Calculated properties

formula; case; method; remark; result
a shorted capacitor of wurtzite Ga0.67Sc0.33N (0001) between Ir(111) electrodes; 8 cation planes thick, ordered alloy with zigzag chains of the rarer cation, fcc Ir strained to fit the film, abrupt single-domain model; r²SCAN+rVV10; not checked against measurements; "out-of-plane zero-field polarization of the structure at the film center, relative to the layered hexagonal phase 116.9 μC cm⁻²; D at the film center 118.5 μC cm⁻²; out-of-plane strain εzz in the middle of the film (vs. bulk at the same in-plane lattice constants) 0.2 %; average out-of-plane polar cation–anion displacement in the bulk 0.58 Å"
short-circuited Mo(110)/Hf0.5Zr0.5O2(001)/Mo(110) capacitor with a polar Pca2_1 film; 8-cation-plane ordered-alloy film, bcc Mo electrodes strained to the film's in-plane lattice, abrupt monodomain model, P referenced to cubic fluorite, top electrode's interfacial plane replaced by Ru, polarization directed toward the top interface; r²SCAN+rVV10; "not checked against measurements; an electrode reconstructed"; "Pz(mid-film structure) − Pz(cubic fluorite) at zero field 62.5 μC cm⁻²; D at the film center 64.8 μC cm⁻²; out-of-plane strain εzz in the middle of the film (vs. bulk at the same in-plane lattice constants) -0.4 %"
a shorted capacitor of polar (Pca21) Hf0.5Zr0.5O2 (001) between Ti-ended TiN(111) electrodes; 8 cation planes thick, ordered alloy, rock-salt TiN strained to fit the film, single domain, polarization counted from cubic fluorite, with Si in place of all the outermost cations at its top interface, polarized away from the top interface; r²SCAN+rVV10; "not checked against measurements; an interface reacted; the film became distorted at an interface"; "Pz(mid-film structure) − Pz(cubic fluorite) at zero field 43.3 μC cm⁻²; D at the film center 40.0 μC cm⁻²; out-of-plane strain εzz in the middle of the film (vs. bulk at the same in-plane lattice constants) 0.3 %"
a shorted capacitor of tetragonal (P4mm) PbTiO3 (001) on SrO-ended SrRuO3(001) and under Au(001); 17 cation planes thick, ending in TiO2, cubic perovskite SrRuO3 and fcc Au strained to fit the film, abrupt single-domain model, polarized away from the top interface; r²SCAN+rVV10; "not checked against measurements; the top electrode is strained by up to 5.7%; carriers spilled into the film in r2SCAN+rVV10, so barriers and fields reflect a pinned band edge, not the interface"; OOP polarization at E = 0 for the atomic configuration at the center of the film 63.6 μC cm⁻²
short-circuited Pt(111)/Hf0.5Zr0.5O2(111)/Pt(111) capacitor with the film in the ferroelectric Pca2_1 phase; 6 cation planes thick, ordered alloy, fcc Pt strained to fit the film, abrupt single-domain model, polarization counted from cubic fluorite, with 1/2 O added for each outermost cation at its top interface, polarized toward the top interface; r²SCAN+rVV10; "not checked against measurements; an electrode reconstructed; the film became distorted at an interface"; "Pz(mid-film structure) − Pz(cubic fluorite) at zero field 45.0 μC cm⁻²; D at the film center 48.0 μC cm⁻²; out-of-plane strain εzz in the middle of the film (vs. bulk at the same in-plane lattice constants) -0.5 %"